Relaxed structures from a DFT study of Ru substituting for Ti at the coincidence interface of C54 TiSi2(001) with Si-terminated 3C-SiC(111)

They can include metastable forms and reference structures, such as a clean host or a free molecule. Learned potentials proposed many of the starting structures, and made any amorphous part.

A periodic cell (C28RuSi70Ti20), relaxed in r2SCAN with the first 23 atoms held:
119
Lattice="7.1153 4.1324 0 -7.1577 4.1324 0 -0.29 -1.2874 25.1803" pbc="T T T"
Si -1.06 2.913 21.237
Si 0.956 5.28 21.221
Si -0.024 -0.039 21.256
Si 2.013 2.316 21.264
Si -4.133 3.515 21.3
Si 4.022 4.667 21.301
Si -2.12 5.855 21.264
C 3.356 1.147 21.791
C 0.277 1.771 21.862
C -2.76 2.281 21.937
C -5.852 2.922 21.937
C 5.426 3.492 21.93
C 2.333 4.121 21.936
C -0.731 4.649 21.858
Ti -1.344 1.059 23.666
Si -1.376 4.418 23.725
Si 1.046 -0.406 23.824
Si 0.933 2.021 23.757
Si 5.71 2.688 23.832
Si -3.173 2.805 23.844
Si 2.775 3.618 23.831
Ti 0.907 5.341 23.764
Ti 3.352 1.139 23.972
Ti 0.072 4.519 0.626
Si -2.314 3.023 0.747
Ti -4.6 4.492 0.749
Ti 4.756 4.535 0.74
Si 0.129 1.778 0.78
Si 2.49 5.987 0.758
Si 0.014 7.26 0.804
Si 2.399 3.097 0.895
Si -2.263 5.947 0.896
Ti 0.095 0.393 2.929
Si -2.238 1.772 2.924
Si 2.483 1.758 2.928
Si -4.729 3.136 2.925
Si 0.033 3.143 2.866
Si 4.813 3.164 2.932
Ti -2.307 4.491 2.911
Ti 2.439 4.556 2.929
Si 0.1 5.906 2.876
Si -1.119 1.085 5.038
Ti 1.271 2.489 5.028
Si -1.058 3.901 5.03
Ti -1.116 6.609 5.044
Ti -3.472 2.496 5.053
Si -5.823 3.862 5.059
Si 3.669 3.877 5.054
Si -3.522 5.226 5.052
Si 1.221 5.233 5.065
Ti -1.115 2.5 7.135
Si 1.254 1.074 7.151
Ti 3.656 2.5 7.197
Si -3.471 3.911 7.198
Si 1.305 3.893 7.154
Si 6.068 3.895 7.163
Si -1.196 5.222 7.197
Si 3.598 5.233 7.166
Ti 1.234 6.624 7.248
Si 0.18 1.962 9.179
Si -2.335 3.103 9.299
Ti 0.122 4.572 9.307
Ti 4.838 4.586 9.255
Si 2.424 3.16 9.376
Ti -4.725 4.559 9.382
Si 2.531 5.928 9.359
Si -2.253 6.068 9.354
Si -0.068 7.284 9.415
Si 0.454 0.623 11.149
Ru -2.239 4.599 11.2
Si -2.468 1.66 11.409
Si 3.053 2 11.425
Si -4.344 3.146 11.515
Si -0.07 3.175 11.457
Ti 2.359 4.477 11.622
Si 0.061 5.722 11.552
Ti 5.447 3.382 11.76
Si -2.119 5.65 13.64
Si 0.016 -0.095 13.716
Si 2.044 2.264 13.676
Si -1.001 2.879 13.715
Si 4.08 4.692 13.698
Si -4.162 3.453 13.795
Si 0.911 5.286 13.783
C 5.394 3.408 14.234
C 0.34 1.677 14.332
C 2.339 4.081 14.255
C -2.726 2.31 14.362
C -5.837 2.876 14.435
C -0.728 4.621 14.417
C -3.803 5.216 14.397
Si 0.324 1.693 16.233
Si -2.744 2.3 16.247
Si 5.395 3.452 16.182
Si 2.336 4.074 16.207
Si -5.827 2.888 16.289
Si -0.738 4.648 16.273
Si -3.794 5.242 16.262
C -1.387 1.095 16.827
C 3.697 2.897 16.831
C 0.644 3.474 16.846
C 1.673 0.525 16.892
C -4.447 1.698 16.858
C -2.434 4.065 16.886
C -0.412 6.428 16.868
Si -1.394 1.113 18.736
Si 3.697 2.901 18.744
Si 0.634 3.478 18.739
Si 1.674 0.538 18.773
Si -4.442 1.708 18.754
Si -2.44 4.075 18.766
Si -0.415 6.448 18.75
C -1.078 2.887 19.349
C -0.028 -0.048 19.372
C 1.992 2.326 19.364
C -4.131 3.466 19.391
C 4.033 4.66 19.39
C 0.962 5.26 19.356
C -2.095 5.858 19.366

A periodic cell (C28RuSi70Ti20), relaxed in r2SCAN with the first 23 atoms held:
119
Lattice="7.1153 4.1324 0 -7.1577 4.1324 0 -0.29 -1.2874 25.1803" pbc="T T T"
Si -1.06 2.913 21.237
Si 0.956 5.28 21.221
Si -0.024 -0.039 21.256
Si 2.013 2.316 21.264
Si -4.133 3.515 21.3
Si 4.022 4.667 21.301
Si -2.12 5.855 21.264
C 3.356 1.147 21.791
C 0.277 1.771 21.862
C -2.76 2.281 21.937
C -5.852 2.922 21.937
C 5.426 3.492 21.93
C 2.333 4.121 21.936
C -0.731 4.649 21.858
Ti -1.344 1.059 23.666
Si -1.376 4.418 23.725
Si 1.046 -0.406 23.824
Si 0.933 2.021 23.757
Si 5.71 2.688 23.832
Si -3.173 2.805 23.844
Si 2.775 3.618 23.831
Ti 0.907 5.341 23.764
Ti 3.352 1.139 23.972
Ti 0.05 4.495 0.625
Si -2.337 3.002 0.743
Ti 4.736 4.515 0.736
Si 0.111 1.757 0.783
Ti -4.62 4.472 0.75
Si 2.472 5.965 0.761
Si -0.007 7.24 0.802
Si 2.381 3.079 0.896
Si -2.282 5.926 0.896
Ti 0.054 0.365 2.931
Si -2.279 1.749 2.916
Si 2.436 1.732 2.929
Si -4.778 3.109 2.926
Si -0.006 3.115 2.867
Si 4.772 3.138 2.924
Ti -2.346 4.466 2.909
Ti 2.395 4.533 2.934
Si 0.065 5.883 2.88
Si -1.178 1.042 5.031
Ti -3.52 2.449 5.047
Ti 1.218 2.443 5.038
Si 3.616 3.823 5.044
Si -1.113 3.867 5.024
Si -3.575 5.175 5.038
Ti -1.181 6.567 5.04
Si -5.876 3.811 5.069
Si 1.157 5.191 5.08
Ti -1.152 2.462 7.113
Si 3.481 5.168 7.149
Si 1.162 1.02 7.168
Ti 3.564 2.442 7.173
Si -3.564 3.84 7.176
Si 1.246 3.84 7.182
Si 6.033 3.865 7.157
Si -1.246 5.208 7.2
Ti 1.142 6.58 7.278
Ru 4.77 4.558 9.111
Si 0.041 1.771 9.22
Si -2.373 3.098 9.201
Ti -0.001 4.476 9.323
Si 2.414 5.827 9.33
Si 2.332 3.087 9.362
Ti -4.749 4.499 9.403
Si -2.394 5.983 9.356
Si -0.146 7.362 9.46
Si -2.392 1.598 11.267
Si 0.642 0.449 11.365
Si 3.016 1.963 11.431
Si 0.019 3.027 11.43
Ti -2.27 4.366 11.351
Si -4.443 2.953 11.476
Ti 2.37 4.437 11.561
Si 0.149 5.674 11.553
Ti 5.418 3.248 11.703
Si 0.09 -0.058 13.701
Si 2.072 2.272 13.678
Si -0.995 2.943 13.704
Si 4.09 4.715 13.655
Si -2.084 5.726 13.722
Si -4.084 3.477 13.757
Si 0.954 5.293 13.791
C 5.445 3.459 14.201
C 0.352 1.72 14.325
C -2.693 2.311 14.35
C 2.374 4.085 14.263
C -5.779 2.896 14.417
C -0.69 4.659 14.445
C -3.776 5.24 14.42
Si 0.338 1.716 16.23
Si -2.725 2.304 16.239
Si 5.423 3.479 16.18
Si 2.36 4.082 16.206
Si -5.796 2.901 16.277
Si -0.713 4.665 16.29
Si -3.775 5.252 16.276
C -1.367 1.112 16.829
C 3.725 2.91 16.83
C 1.686 0.539 16.89
C -4.427 1.707 16.857
C 0.665 3.487 16.854
C -2.415 4.071 16.888
C -0.388 6.449 16.864
Si -1.383 1.121 18.738
Si 3.712 2.909 18.744
Si 0.646 3.485 18.742
Si -0.402 6.459 18.749
Si 1.683 0.546 18.772
Si -4.432 1.715 18.753
Si -2.429 4.079 18.767
C -0.019 -0.041 19.373
C 2.005 2.332 19.364
C -1.067 2.893 19.351
C -4.123 3.472 19.39
C 4.042 4.667 19.391
C 0.972 5.267 19.356
C -2.084 5.863 19.364

A periodic cell (C28RuSi70Ti20), relaxed in r2SCAN with the first 23 atoms held:
119
Lattice="7.1153 4.1324 0 -7.1577 4.1324 0 -0.29 -1.2874 25.1803" pbc="T T T"
Si -1.06 2.913 21.237
Si 0.956 5.28 21.221
Si -0.024 -0.039 21.256
Si 2.013 2.316 21.264
Si -4.133 3.515 21.3
Si 4.022 4.667 21.301
Si -2.12 5.855 21.264
C 3.356 1.147 21.791
C 0.277 1.771 21.862
C -2.76 2.281 21.937
C -5.852 2.922 21.937
C 5.426 3.492 21.93
C 2.333 4.121 21.936
C -0.731 4.649 21.858
Ti -1.344 1.059 23.666
Si -1.376 4.418 23.725
Si 1.046 -0.406 23.824
Si 0.933 2.021 23.757
Si 5.71 2.688 23.832
Si -3.173 2.805 23.844
Si 2.775 3.618 23.831
Ti 0.907 5.341 23.764
Ti 3.352 1.139 23.972
Ti 0.076 4.507 0.62
Si -2.312 3.014 0.745
Ti -4.596 4.479 0.747
Ti 4.758 4.52 0.746
Si 0.132 1.768 0.778
Si 2.494 5.974 0.757
Si 0.017 7.243 0.802
Si 2.403 3.086 0.896
Si -2.258 5.929 0.895
Ti 0.122 0.372 2.919
Si 2.508 1.74 2.926
Si -2.215 1.753 2.921
Si -4.701 3.116 2.922
Si 0.055 3.123 2.86
Si 4.844 3.139 2.934
Ti -2.283 4.474 2.918
Ti 2.467 4.535 2.932
Si 0.128 5.888 2.87
Si -1.096 1.035 5.021
Ti 1.287 2.449 5.028
Si -5.796 3.832 5.038
Si -1.031 3.875 5.031
Ti -1.078 6.573 5.049
Ti -3.447 2.461 5.053
Si 3.703 3.829 5.057
Si -3.497 5.199 5.059
Si 1.242 5.197 5.063
Si 1.323 1.039 7.142
Ti -1.095 2.453 7.1
Ti 3.704 2.458 7.232
Si 1.406 3.849 7.152
Si 6.099 3.832 7.161
Si -3.419 3.882 7.187
Si -1.174 5.187 7.237
Si 3.632 5.186 7.154
Ti 1.293 6.593 7.223
Si 0.207 1.882 9.102
Ru 0.196 4.46 9.182
Ti 4.902 4.541 9.25
Si -2.28 3.081 9.251
Si 2.536 5.843 9.317
Si 2.492 3.131 9.383
Ti -4.682 4.505 9.409
Si -2.278 5.997 9.44
Si -0.012 7.215 9.44
Si 0.429 0.673 11.124
Si 0.114 3.2 11.347
Si -2.374 1.682 11.427
Ti -2.186 4.366 11.386
Si 0.082 5.646 11.432
Si 3.045 1.969 11.458
Si -4.374 2.971 11.507
Ti 2.428 4.466 11.609
Ti 5.43 3.317 11.753
Si 0.002 -0.066 13.686
Si 2.033 2.282 13.663
Si -1.108 2.94 13.682
Si 4.066 4.729 13.716
Si -2.137 5.746 13.726
Si -4.145 3.475 13.784
Si 0.92 5.306 13.756
C 2.326 4.098 14.25
C 0.294 1.73 14.266
C 5.385 3.461 14.259
C -2.762 2.323 14.413
C -5.843 2.906 14.407
C -0.728 4.666 14.409
C -3.824 5.246 14.422
Si 0.298 1.724 16.203
Si 5.385 3.483 16.198
Si 2.324 4.092 16.204
Si -2.766 2.315 16.27
Si -5.84 2.908 16.272
Si -0.743 4.671 16.271
Si -3.81 5.263 16.277
C -1.397 1.12 16.835
C 3.687 2.919 16.838
C 0.631 3.49 16.84
C 1.648 0.547 16.877
C -4.469 1.714 16.865
C -2.443 4.085 16.891
C -0.422 6.45 16.866
Si -1.398 1.126 18.74
Si 3.69 2.914 18.747
Si 0.626 3.486 18.736
Si -0.421 6.459 18.749
Si 1.661 0.551 18.765
Si -4.456 1.719 18.756
Si -2.446 4.088 18.768
C -0.035 -0.039 19.374
C 1.985 2.335 19.363
C -1.084 2.898 19.351
C -4.141 3.477 19.387
C 4.026 4.672 19.392
C 0.953 5.267 19.358
C -2.101 5.869 19.367

A periodic cell (C28RuSi70Ti20), relaxed in r2SCAN with the first 23 atoms held:
119
Lattice="7.1153 4.1324 0 -7.1577 4.1324 0 -0.29 -1.2874 25.1803" pbc="T T T"
Si -1.06 2.913 21.237
Si 0.956 5.28 21.221
Si -0.024 -0.039 21.256
Si 2.013 2.316 21.264
Si -4.133 3.515 21.3
Si 4.022 4.667 21.301
Si -2.12 5.855 21.264
C 3.356 1.147 21.791
C 0.277 1.771 21.862
C -2.76 2.281 21.937
C -5.852 2.922 21.937
C 5.426 3.492 21.93
C 2.333 4.121 21.936
C -0.731 4.649 21.858
Ti -1.344 1.059 23.666
Si -1.376 4.418 23.725
Si 1.046 -0.406 23.824
Si 0.933 2.021 23.757
Si 5.71 2.688 23.832
Si -3.173 2.805 23.844
Si 2.775 3.618 23.831
Ti 0.907 5.341 23.764
Ti 3.352 1.139 23.972
Ti 0.084 4.533 0.616
Si -2.302 3.039 0.739
Ti -4.589 4.503 0.733
Ti 4.762 4.547 0.73
Si 2.498 6.001 0.744
Si 0.134 1.791 0.767
Si 0.024 7.273 0.791
Si 2.409 3.106 0.884
Si -2.254 5.955 0.883
Si 0.049 3.16 2.849
Ti 0.109 0.409 2.905
Si -2.224 1.784 2.902
Si 2.497 1.771 2.906
Si -4.717 3.153 2.902
Si 4.832 3.181 2.908
Ti -2.292 4.508 2.898
Ti 2.453 4.572 2.899
Si 0.115 5.92 2.856
Si -1.093 1.114 5.011
Ti -3.45 2.528 5.02
Ti 1.294 2.513 5.007
Si -5.799 3.897 5.023
Si -1.039 3.933 5.007
Si 3.687 3.898 5.008
Si -3.496 5.256 5.028
Si 1.255 5.258 5.028
Ti -1.091 6.639 5.009
Si 1.292 1.098 7.138
Ti -1.076 2.53 7.096
Si 1.321 3.916 7.122
Si 6.1 3.928 7.127
Si 3.65 5.258 7.097
Ti 3.701 2.534 7.155
Si -3.446 3.942 7.171
Si -1.166 5.265 7.152
Ti 1.235 6.664 7.182
Si 0.202 1.946 9.148
Si -2.258 3.152 9.236
Ti 0.114 4.592 9.246
Ti 4.842 4.59 9.194
Si 2.581 6.064 9.205
Si 2.431 3.147 9.258
Ti -4.651 4.615 9.4
Si -2.274 6.026 9.371
Si -0.08 7.302 9.384
Ru 2.495 4.661 11.082
Si 0.528 0.617 11.168
Si -2.396 1.709 11.383
Si 0.246 3.219 11.378
Ti -2.145 4.444 11.37
Si 2.969 2.18 11.483
Si -4.405 3.106 11.463
Si 0.304 5.727 11.566
Ti 5.465 3.346 11.733
Si 0.026 -0.089 13.719
Si 2.067 2.25 13.729
Si -1.054 2.898 13.689
Si 3.999 4.685 13.672
Si -2.1 5.72 13.735
Si -4.14 3.453 13.796
Si 0.943 5.228 13.813
C 5.385 3.447 14.234
C 0.317 1.687 14.315
C -2.754 2.287 14.375
C -5.825 2.863 14.422
C 2.333 4.041 14.357
C -0.722 4.621 14.447
C -3.792 5.202 14.439
Si 0.306 1.694 16.231
Si 5.387 3.462 16.196
Si -2.76 2.283 16.259
Si -5.826 2.876 16.287
Si 2.332 4.05 16.25
Si -0.739 4.637 16.296
Si -3.792 5.226 16.291
C -1.395 1.094 16.84
C 1.661 0.519 16.891
C -4.456 1.687 16.881
C 3.704 2.881 16.861
C 0.632 3.46 16.875
C -2.436 4.048 16.906
C -0.417 6.427 16.869
Si -1.398 1.109 18.743
Si 1.667 0.534 18.774
Si -4.448 1.705 18.764
Si 3.701 2.892 18.757
Si 0.627 3.469 18.752
Si -2.442 4.066 18.777
Si -0.417 6.445 18.752
C -0.032 -0.052 19.376
C 1.991 2.32 19.371
C -1.082 2.88 19.362
C -4.137 3.463 19.398
C 4.03 4.655 19.399
C 0.958 5.255 19.363
C -2.093 5.851 19.375

A periodic cell (C28RuSi70Ti20), relaxed in r2SCAN with the first 23 atoms held:
119
Lattice="7.1153 4.1324 0 -7.1577 4.1324 0 -0.29 -1.2874 25.1803" pbc="T T T"
Si -1.06 2.913 21.237
Si 0.956 5.28 21.221
Si -0.024 -0.039 21.256
Si 2.013 2.316 21.264
Si -4.133 3.515 21.3
Si 4.022 4.667 21.301
Si -2.12 5.855 21.264
C 3.356 1.147 21.791
C 0.277 1.771 21.862
C -2.76 2.281 21.937
C -5.852 2.922 21.937
C 5.426 3.492 21.93
C 2.333 4.121 21.936
C -0.731 4.649 21.858
Ti -1.344 1.059 23.666
Si -1.376 4.418 23.725
Si 1.046 -0.406 23.824
Si 0.933 2.021 23.757
Si 5.71 2.688 23.832
Si -3.173 2.805 23.844
Si 2.775 3.618 23.831
Ti 0.907 5.341 23.764
Ti 3.352 1.139 23.972
Ti 0.052 4.454 0.616
Si -2.33 2.968 0.736
Ti -4.615 4.429 0.738
Ti 4.737 4.472 0.737
Si 0.115 1.713 0.773
Si 2.471 5.931 0.755
Si 0.001 7.192 0.794
Si 2.388 3.031 0.887
Si -2.275 5.881 0.888
Ti 0.115 0.306 2.912
Si -2.226 1.688 2.909
Si 2.503 1.67 2.916
Si -4.711 3.051 2.916
Si 0.059 3.051 2.852
Si 4.831 3.078 2.917
Ti -2.285 4.407 2.903
Ti 2.465 4.468 2.909
Si 0.124 5.816 2.855
Si -1.129 0.925 5.012
Ti -3.475 2.328 5.043
Ti 1.267 2.323 5.024
Si -5.831 3.714 5.032
Si -1.063 3.735 5.013
Si 3.672 3.715 5.036
Si -3.512 5.075 5.04
Si 1.222 5.066 5.023
Ti -1.114 6.457 5.008
Ti -1.076 2.316 7.108
Si 1.337 3.734 7.124
Si 6.098 3.724 7.119
Si -1.124 5.049 7.136
Si 1.294 0.894 7.174
Ti 3.676 2.328 7.178
Si -3.438 3.726 7.175
Si 3.648 5.037 7.173
Ti 1.308 6.439 7.162
Si 0.193 1.768 9.201
Si -2.271 2.914 9.215
Si -0.017 6.988 9.21
Si 2.395 2.994 9.328
Ti 4.894 4.294 9.294
Ti 0.12 4.378 9.295
Si -2.211 5.744 9.286
Si 2.515 5.697 9.324
Ti -4.646 4.393 9.389
Si 0.288 0.303 11.05
Si -2.468 1.574 11.328
Si 3.403 2.115 11.325
Ti -2.284 4.221 11.347
Si 0.06 3.061 11.446
Si -0.085 5.705 11.437
Si -4.478 2.901 11.492
Ti 2.324 4.387 11.651
Ru 5.441 3.509 12.14
Si 2.001 2.385 13.625
Si -1.063 3.032 13.703
Si -4.144 3.548 13.742
Si 0.885 5.385 13.749
Si -2.137 5.825 13.74
Si -0.048 0.02 13.785
Si 4.056 4.783 13.781
C 2.311 4.181 14.249
C 0.297 1.799 14.306
C -2.751 2.398 14.377
C -5.853 2.983 14.392
C 5.357 3.528 14.395
C -0.74 4.745 14.438
C -3.849 5.328 14.372
Si 0.297 1.771 16.227
Si 2.315 4.14 16.207
Si -2.762 2.366 16.259
Si -5.842 2.957 16.27
Si 5.376 3.527 16.258
Si -0.75 4.73 16.29
Si -3.825 5.319 16.255
C 0.625 3.54 16.849
C 1.648 0.59 16.88
C -1.402 1.171 16.855
C -4.469 1.762 16.854
C 3.67 2.96 16.853
C -2.455 4.136 16.881
C -0.417 6.497 16.891
Si -1.403 1.159 18.75
Si 0.623 3.515 18.743
Si 1.661 0.576 18.768
Si -4.455 1.746 18.754
Si 3.68 2.938 18.755
Si -2.453 4.118 18.765
Si -0.417 6.486 18.764
C -0.037 -0.013 19.377
C 1.979 2.356 19.368
C -1.089 2.927 19.353
C -4.142 3.499 19.387
C 4.022 4.694 19.392
C 0.956 5.29 19.362
C -2.103 5.893 19.368

A periodic cell (C28RuSi70Ti20), relaxed in r2SCAN with the first 23 atoms held:
119
Lattice="7.1153 4.1324 0 -7.1577 4.1324 0 -0.29 -1.2874 25.1803" pbc="T T T"
Si -1.06 2.913 21.237
Si 0.956 5.28 21.221
Si -0.024 -0.039 21.256
Si 2.013 2.316 21.264
Si -4.133 3.515 21.3
Si 4.022 4.667 21.301
Si -2.12 5.855 21.264
C 3.356 1.147 21.791
C 0.277 1.771 21.862
C -2.76 2.281 21.937
C -5.852 2.922 21.937
C 5.426 3.492 21.93
C 2.333 4.121 21.936
C -0.731 4.649 21.858
Ti -1.344 1.059 23.666
Si -1.376 4.418 23.725
Si 1.046 -0.406 23.824
Si 0.933 2.021 23.757
Si 5.71 2.688 23.832
Si -3.173 2.805 23.844
Si 2.775 3.618 23.831
Ti 0.907 5.341 23.764
Ti 3.352 1.139 23.972
Ti 0.05 4.481 0.624
Si -2.337 2.991 0.744
Ti -4.618 4.456 0.743
Ti 4.738 4.5 0.743
Si 0.114 1.741 0.781
Si 2.473 5.954 0.76
Si -0.003 7.223 0.801
Si 2.383 3.059 0.893
Si -2.28 5.908 0.897
Ti 0.072 0.344 2.927
Si -2.262 1.73 2.927
Si 2.464 1.712 2.924
Si -4.754 3.082 2.917
Si 0.007 3.091 2.866
Si 4.793 3.117 2.931
Ti -2.328 4.445 2.916
Ti 2.416 4.507 2.924
Si 0.079 5.856 2.876
Si -1.162 1 5.038
Ti 1.24 2.4 5.033
Si -1.098 3.815 5.038
Si 3.63 3.789 5.046
Ti -1.156 6.521 5.041
Ti -3.522 2.417 5.059
Si -5.849 3.78 5.051
Si -3.568 5.138 5.06
Si 1.182 5.139 5.055
Ti -1.139 2.4 7.144
Si 3.579 5.162 7.146
Si 1.182 0.96 7.163
Ti 3.642 2.409 7.21
Si -3.499 3.822 7.228
Si 1.254 3.77 7.158
Si 6.054 3.802 7.157
Si -1.237 5.119 7.187
Ti 1.171 6.521 7.227
Si 0.085 1.738 9.209
Ti 4.75 4.44 9.23
Si -2.294 2.995 9.269
Ti 0.076 4.434 9.301
Si 2.446 5.791 9.322
Si 2.365 3.046 9.359
Ru -4.823 4.435 9.36
Si -2.288 5.914 9.415
Si -0.114 7.238 9.43
Si 0.556 0.47 11.335
Si -2.509 1.63 11.344
Si 3.09 1.919 11.42
Si 0.088 3.016 11.42
Ti -2.23 4.313 11.406
Si -4.504 3.065 11.467
Si 0.124 5.683 11.504
Ti 2.362 4.39 11.58
Ti 5.405 3.289 11.748
Si 0.041 -0.029 13.717
Si 2.049 2.313 13.666
Si -1.024 2.964 13.697
Si 4.071 4.742 13.685
Si -2.097 5.761 13.731
Si -4.114 3.522 13.762
Si 0.936 5.325 13.771
C 5.414 3.484 14.245
C 0.331 1.748 14.316
C 2.349 4.12 14.265
C -2.725 2.349 14.362
C -5.804 2.93 14.404
C -0.701 4.685 14.437
C -3.797 5.277 14.414
Si 0.323 1.738 16.226
Si -2.742 2.331 16.247
Si 5.405 3.499 16.194
Si 2.344 4.104 16.207
Si -5.812 2.924 16.272
Si -0.723 4.686 16.287
Si -3.79 5.279 16.273
C -1.381 1.135 16.832
C 3.708 2.932 16.837
C 1.673 0.559 16.885
C -4.444 1.729 16.857
C 0.652 3.506 16.853
C -2.427 4.097 16.887
C -0.399 6.468 16.866
Si -1.39 1.135 18.739
Si 3.702 2.922 18.747
Si 0.639 3.496 18.742
Si -0.408 6.47 18.75
Si 1.675 0.558 18.77
Si -4.441 1.728 18.753
Si -2.436 4.094 18.766
C -0.026 -0.03 19.373
C 1.997 2.342 19.365
C -1.075 2.905 19.351
C -4.13 3.483 19.389
C 4.035 4.678 19.391
C 0.966 5.276 19.357
C -2.09 5.875 19.365

A slab (C28RuSi70Ti20, net moment 1 μB), relaxed in r2SCAN with the first 23 atoms held:
119
Lattice="7.1153 4.1324 0 -7.1577 4.1324 0 0 0 36.32" pbc="T T F"
Si 2.013 2.316 14.02
Si -1.06 2.913 13.993
Si 0.956 5.28 13.977
Si -2.12 5.855 14.02
Si -0.066 8.226 14.012
Si -4.133 3.515 14.056
Si 4.022 4.667 14.057
C -3.802 5.279 14.547
C 0.277 1.771 14.618
C -0.731 4.649 14.614
C -2.76 2.281 14.693
C 5.426 3.492 14.686
C 2.333 4.121 14.692
C 1.263 7.054 14.693
Ti -1.344 1.059 16.422
Si 0.933 2.021 16.514
Si -1.376 4.418 16.481
Ti 0.907 5.341 16.52
Si -3.173 2.805 16.6
Si 2.775 3.618 16.587
Si -6.112 3.726 16.58
Si -1.448 6.82 16.588
Ti -3.806 5.271 16.728
Si 2.006 2.318 6.502
Si -1.057 2.916 6.504
Si -4.112 3.499 6.5
Si 4.035 4.677 6.502
Si 0.969 5.273 6.504
Si -2.089 5.854 6.5
Si -0.063 8.226 6.503
C 0.304 1.733 7.103
C -2.753 2.316 7.102
C 5.397 3.494 7.097
C 2.332 4.092 7.099
C -0.728 4.682 7.11
C -3.79 5.271 7.101
C 1.302 7.046 7.101
Si 0.304 1.729 9.001
Si -2.756 2.318 8.999
Si 5.394 3.498 8.995
Si 2.331 4.09 8.997
Si -0.733 4.682 9.002
Si -3.791 5.273 8.999
Si 1.302 7.043 9
C -1.395 1.134 9.616
C 3.695 2.912 9.617
C 0.629 3.502 9.615
C -2.433 4.091 9.619
C -5.487 4.681 9.621
C 2.664 5.857 9.62
C -0.396 6.454 9.614
Si -1.398 1.134 11.507
Si 3.695 2.909 11.511
Si 0.625 3.494 11.501
Si -2.439 4.093 11.512
Si -5.484 4.683 11.516
Si 2.671 5.859 11.511
Si -0.405 6.46 11.501
C 1.986 2.336 12.121
C -1.083 2.905 12.113
C -4.131 3.482 12.143
C 0.964 5.272 12.117
C -2.089 5.87 12.121
C -0.07 8.229 12.126
C 4.029 4.672 12.152
Ti -0.229 3.204 18.561
Si -0.165 0.467 18.717
Si -2.61 1.715 18.68
Ti -4.899 3.179 18.683
Ti 4.456 3.222 18.68
Si 2.185 4.677 18.693
Si -0.287 5.943 18.738
Si 2.101 1.776 18.829
Si -2.562 4.632 18.831
Si -0.262 1.815 20.805
Ti -2.598 3.169 20.85
Si -0.192 4.582 20.808
Ti 2.151 3.233 20.852
Si -4.969 4.567 20.865
Si 4.584 4.585 20.865
Si 2.091 5.947 20.86
Si -2.632 5.972 20.865
Ti -0.244 7.337 20.862
Ti 0.971 1.14 22.974
Si -1.361 2.543 22.979
Si 3.365 2.524 22.97
Si -3.821 3.864 22.987
Si 0.925 3.874 22.976
Si 5.691 3.873 22.98
Ti -1.415 5.257 22.972
Ti 3.337 5.274 22.99
Si 0.99 6.664 22.98
Ti -1.401 1.128 25.101
Si -3.745 2.54 25.146
Si 0.967 2.549 25.098
Si -6.196 3.853 25.111
Si -1.475 3.861 25.123
Si 3.322 3.866 25.083
Ti -3.775 5.271 25.101
Ti 0.929 5.274 25.116
Si -1.378 6.657 25.108
Si -0.105 0.552 27.19
Si 2.078 1.729 27.189
Ti 4.475 3.134 27.191
Si 2.172 4.648 27.198
Si -2.605 1.702 27.279
Ti -4.959 3.193 27.33
Ti -0.256 3.184 27.278
Si -2.605 4.58 27.314
Si -0.322 5.909 27.278
Ru 2.156 3.184 29.055
Si 0.272 7.448 29.181
Si -4.2 4.957 29.294
Ti -2.42 2.982 29.425
Si 2.323 5.702 29.385
Ti -1.814 5.992 29.435
Si 0.006 1.797 29.508
Si 4.472 4.439 29.483
Si 0.011 4.198 29.783
